Simulation summary

AlCuS4Zn2 (space group I-42m) / r2SCAN / Cu 3d orbital occupancy per atom: 9.8 / occupied Cu 3d band centre relative to the VBM: -1.18 eV / Zn 3d orbital occupancy per atom: 10 / occupied Zn 3d band centre relative to the VBM: -6.99 eV / Al 3p orbital occupancy per atom: 1.6 / S 3p orbital occupancy per atom: 5.0
half-Heusler NiSiTi / r2SCAN / Ti 3d orbital occupancy per atom: 2.9 / occupied Ti 3d band centre relative to the VBM: -1.71 eV / Ni 3d orbital occupancy per atom: 8.8 / occupied Ni 3d band centre relative to the VBM: -2.41 eV / Si 3p orbital occupancy per atom: 3.3 / occupied Si 3p band centre relative to the VBM: -2.66 eV
wurtz-stannite Ag2CdGeS4 / r2SCAN / Ag 4d orbital occupancy per atom: 9.8 / occupied Ag 4d band centre relative to the VBM: -3.03 eV / Cd 4d orbital occupancy per atom: 10 / occupied Cd 4d band centre relative to the VBM: -8.39 eV / Ge 4s orbital occupancy per atom: 1.2 / occupied Ge 4s band centre relative to the VBM: -10.61 eV
Np3Pb2S8 (space group C2/m) / r²SCAN+rVV10 / S 3p orbital occupancy per atom: 4.5 / occupied S 3p band centre relative to the VBM: -2.27 eV
GeIn2Li2S6 (space group Cc) / r2SCAN / S 3p orbital occupancy per atom: 4.7 / occupied S 3p band centre relative to the VBM: -1.78 eV
IrRuScSn (space group F-43m) / r2SCAN / Sc 3d orbital occupancy per atom: 1.9 / occupied Sc 3d band center relative to the Fermi level: -3.11 eV / Ru 4d orbital occupancy per atom: 7.6 / occupied Ru 4d band center relative to the Fermi level: -2.62 eV / Ir 5d orbital occupancy per atom: 8.1 / occupied Ir 5d band center relative to the Fermi level: -3.50 eV
FeGd4O4Se4 (space group C2/m) / r2SCAN / O 2p orbital occupancy per atom: 4.9 / occupied O 2p band center relative to the Fermi level: -3.77 eV / Se 4p orbital occupancy per atom: 4.6 / occupied Se 4p band center relative to the Fermi level: -2.01 eV
N2PbTh2 (space group I4/mmm) / r2SCAN / Pb 6s orbital occupancy per atom: 1.7 / occupied Pb 6s band center relative to the Fermi level: -7.98 eV / Pb 6p orbital occupancy per atom: 2.8 / occupied Pb 6p band center relative to the Fermi level: -0.92 eV / Th 6d orbital occupancy per atom: 1.9 / occupied Th 6d band center relative to the Fermi level: -3.12 eV
F3MoO2Tl (space group Imma) / r²SCAN+rVV10 / Tl 6s orbital occupancy per atom: 1.9 / occupied Tl 6s band centre relative to the VBM: -1.64 eV / Tl 6p orbital occupancy per atom: 0.4 / occupied Tl 6p band centre relative to the VBM: -3.32 eV / Mo 4d orbital occupancy per atom: 3.3 / occupied Mo 4d band centre relative to the VBM: -4.21 eV
C15H14N4O (space group P-1) / r²SCAN+rVV10 / C 2p orbital occupancy per atom: 2.7 / occupied C 2p band centre relative to the VBM: -5.11 eV / H 1s orbital occupancy per atom: 0.6 / occupied H 1s band centre relative to the VBM: -6.01 eV / O 2p orbital occupancy per atom: 3.8 / occupied O 2p band centre relative to the VBM: -5.62 eV
AuCs2F6 (space group C2/m) / r2SCAN / Cs 5p orbital occupancy per atom: 6.0 / occupied Cs 5p band centre relative to the VBM: -5.80 eV / Au 5d orbital occupancy per atom: 8.3 / occupied Au 5d band centre relative to the VBM: -4.83 eV / F 2p orbital occupancy per atom: 5.6 / occupied F 2p band centre relative to the VBM: -3.16 eV
CaCr2LaO6 (space group Pmn21) / r²SCAN+U / La 5d orbital occupancy per atom: 1.2 / occupied La 5d band centre relative to the VBM: -3.59 eV / La 4f orbital occupancy per atom: 0.2 / occupied La 4f band centre relative to the VBM: -2.49 eV / Cr 3d orbital occupancy per atom: 4.0 / occupied Cr 3d band centre relative to the VBM: -2.87 eV
Cl7NiRb2 (space group C2/c) / r²SCAN+U+rVV10 / Rb 4p orbital occupancy per atom: 6.0 / occupied Rb 4p band centre relative to the VBM: -8.87 eV / Ni 3d orbital occupancy per atom: 8.2 / occupied Ni 3d band centre relative to the VBM: -3.24 eV / Cl 3p orbital occupancy per atom: 5.4 / occupied Cl 3p band centre relative to the VBM: -1.71 eV
ScNi4Ga2 (space group Fmmm) / r2SCAN / Sc 3d orbital occupancy per atom: 2.0 / occupied Sc 3d band center relative to the Fermi level: -2.32 eV / Ni 3d orbital occupancy per atom: 8.9 / occupied Ni 3d band center relative to the Fermi level: -1.92 eV / Ga 4s orbital occupancy per atom: 1.2 / occupied Ga 4s band center relative to the Fermi level: -7.33 eV
Cl6NiPd (space group P-31c) / r²SCAN+U+rVV10 / Ni 3d orbital occupancy per atom: 8.3 / occupied Ni 3d band centre relative to the VBM: -2.89 eV / Pd 4d orbital occupancy per atom: 8.3 / occupied Pd 4d band centre relative to the VBM: -3.68 eV / Cl 3p orbital occupancy per atom: 5.3 / occupied Cl 3p band centre relative to the VBM: -2.01 eV
Ag2RbS4Sb (space group P3221) / r²SCAN+rVV10 / Sb 5p orbital occupancy per atom: 2.5 / S 3p orbital occupancy per atom: 4.8 / occupied S 3p band centre relative to the VBM: -2.72 eV
orthorhombic BiSbSe3 (space group Pnma) / r²SCAN+rVV10 / Se 4p orbital occupancy per atom: 4.5 / occupied Se 4p band centre relative to the VBM: -2.25 eV
AsPt2SbSr (space group P4/nmm) / r2SCAN / As 4s orbital occupancy per atom: 1.8 / occupied As 4s band center relative to the Fermi level: -11.34 eV / As 4p orbital occupancy per atom: 3.7 / occupied As 4p band center relative to the Fermi level: -3.96 eV
DyHg (space group Pm-3m) / r2SCAN / Dy 5d orbital occupancy per atom: 2.4 / occupied Dy 5d band center relative to the Fermi level: -2.20 eV / Hg 5d orbital occupancy per atom: 9.8 / occupied Hg 5d band center relative to the Fermi level: -7.83 eV
F5TlZr (space group P21/c) / r2SCAN / F 2p orbital occupancy per atom: 5.6 / occupied F 2p band centre relative to the VBM: -2.73 eV
BrClPd (space group P21/c) / r²SCAN+rVV10 / Pd 4d orbital occupancy per atom: 8.8 / occupied Pd 4d band centre relative to the VBM: -1.96 eV / Br 4p orbital occupancy per atom: 5.2 / occupied Br 4p band centre relative to the VBM: -2.92 eV / Cl 3p orbital occupancy per atom: 5.3 / occupied Cl 3p band centre relative to the VBM: -3.26 eV
Be2Cl6Zn (space group C2/c) / r2SCAN / Zn 3d orbital occupancy per atom: 10 / occupied Zn 3d band centre relative to the VBM: -4.91 eV / Cl 3p orbital occupancy per atom: 5.4 / occupied Cl 3p band centre relative to the VBM: -1.59 eV
Rh2FeSi (space group I4/mmm) / r2SCAN / Rh 4d orbital occupancy per atom: 8.4 / occupied Rh 4d band center relative to the Fermi level: -3.52 eV / Fe 3d orbital occupancy per atom: 6.5 / occupied Fe 3d band center relative to the Fermi level: -4.07 eV / Si 3p orbital occupancy per atom: 2.9 / occupied Si 3p band center relative to the Fermi level: -5.09 eV
Ag9Al2Sn (space group P4/mmm) / r2SCAN / Ag 4d orbital occupancy per atom: 9.8 / occupied Ag 4d band center relative to the Fermi level: -5.21 eV / Al 3p orbital occupancy per atom: 2.6 / occupied Al 3p band center relative to the Fermi level: -3.50 eV / Sn 5s orbital occupancy per atom: 1.7 / occupied Sn 5s band center relative to the Fermi level: -7.46 eV
O8PuRb3V2 (space group P-3m1) / r²SCAN+U / Rb 4p orbital occupancy per atom: 5.9 / occupied Rb 4p band centre relative to the VBM: -11.07 eV / Pu 6d orbital occupancy per atom: 1.2 / occupied Pu 6d band centre relative to the VBM: -4.76 eV / Pu 5f orbital occupancy per atom: 5.2 / occupied Pu 5f band centre relative to the VBM: -0.48 eV
Al2O7RaSb2 (space group R32) / r2SCAN / O 2p orbital occupancy per atom: 5.2 / occupied O 2p band centre relative to the VBM: -2.42 eV
orthorhombic rubidium molybdate (space group Pnma) / r2SCAN / Rb 4p orbital occupancy per atom: 6.0 / occupied Rb 4p band centre relative to the VBM: -8.29 eV / Mo 4d orbital occupancy per atom: 3.5 / occupied Mo 4d band centre relative to the VBM: -2.95 eV / O 2p orbital occupancy per atom: 4.9 / occupied O 2p band centre relative to the VBM: -1.25 eV
AcFeHfO5 (space group C2/c) / r²SCAN+U / Fe 3d orbital occupancy per atom: 5.7 / occupied Fe 3d band centre relative to the VBM: -4.89 eV / Ac 6d orbital occupancy per atom: 1.0 / occupied Ac 6d band centre relative to the VBM: -2.57 eV / Ac 5f orbital occupancy per atom: 0.4 / occupied Ac 5f band centre relative to the VBM: -1.97 eV
RaCO3 (radium carbonate) (space group Pnma) / r2SCAN / C 2p orbital occupancy per atom: 1.4 / occupied C 2p band centre relative to the VBM: -5.57 eV / O 2p orbital occupancy per atom: 4.9 / occupied O 2p band centre relative to the VBM: -2.82 eV
Ba2O6RhY (space group Fm-3m) / r2SCAN / O 2p orbital occupancy per atom: 5.0 / occupied O 2p band center relative to the Fermi level: -2.74 eV
Br6CdCs2Hg (space group P21/c) / r²SCAN+rVV10 / Cs 5p orbital occupancy per atom: 6.0 / occupied Cs 5p band centre relative to the VBM: -6.82 eV / Hg 5d orbital occupancy per atom: 10 / occupied Hg 5d band centre relative to the VBM: -5.89 eV / Cd 4d orbital occupancy per atom: 10 / occupied Cd 4d band centre relative to the VBM: -7.62 eV
Br9CsZr2 (space group P2/c) / r²SCAN+rVV10 / Cs 5p orbital occupancy per atom: 6.0 / occupied Cs 5p band centre relative to the VBM: -6.60 eV / Zr 4d orbital occupancy per atom: 2.5 / Br 4p orbital occupancy per atom: 5.3 / occupied Br 4p band centre relative to the VBM: -1.46 eV